HSE06 + one-dimensional multiphonon theory predicts that Tc on Zr's site in monoclinic ZrO2 (space group P21/c) (net spin 0 μB at charge +3 and 1 μB at charge +2) (remark: the host also self-traps holes; other routes probably dominate; the repulsion is overstated; such values missed their lab check badly, and real capture can be far faster) has a hole capture cross section by direct multiphonon emission at 300 K for the defect in charge state +2 of 9.5e-22 cm², a hole capture cross section by direct multiphonon emission at 150 K for the defect in charge state +2 of 4.4e-23 cm², a hole capture cross section by direct multiphonon emission at 450 K for the defect in charge state +2 of 3.7e-21 cm², a hole trapping coefficient at 300 K via direct multiphonon emission, trap charge state +2 prior to capture of 6.1e-15 cm³/s and a thermal activation energy of σ<sub>p</sub> near 300 K, hole capture by the defect in charge state +2 of 0.10 eV. r²SCAN + one-dimensional multiphonon theory with HSE06 coupling predicts that a selenium dopant on an oxygen site (SeO) in c-diindium trioxide (spin-polarized, total moment 1 μB at charge state +3 and 0 μB at charge state +2, not the lowest-energy structure but a metastable one at charge state +3) (remark: it has rearranged away from the named sites; one charge is never the lowest (negative U); one charge would lose its carrier to a band; other routes probably dominate; such values missed their lab check badly, and real capture can be far faster) has a direct non-radiative multiphonon capture cross-section for electrons at 300 K, defect initially in charge state +3 of 6.7e-23 cm².